barium lanthanum iodide BaLaI5 (P21/m, monoclinic), substitutional tellurium impurity at the iodine site (Te(I)) by the study of a defect (r2SCAN+rVV10, against HSE06's band edges) => defect's formation energy in mid-gap, under the growth that favours it 0.65 eV
As1 Fe1 P3 (C2/c, monoclinic), interstitial hydrogen (H(i)) by the study of a defect (r2SCAN+rVV10, against HSE06's band edges) => defect's formation energy in mid-gap, under the growth that favours it 1.54 eV